Computed values

Bi25FeO39 (R3) was studied in r2SCAN+U shifted to the HSE06 gap, where its optical absorption edge at 1 μm⁻¹ (direct transitions only) equals 3.65 eV, its calculated optical absorption onset relative to E_g equals 0.33 eV, its optical absorption edge at 10 μm⁻¹ (direct transitions only) equals 3.95 eV, its direct absorption coefficient at 589 nm equals 0.00 per μm and its theoretical maximum power conversion efficiency of a 0.5 μm thick solar cell from direct absorption equals 0.9 %.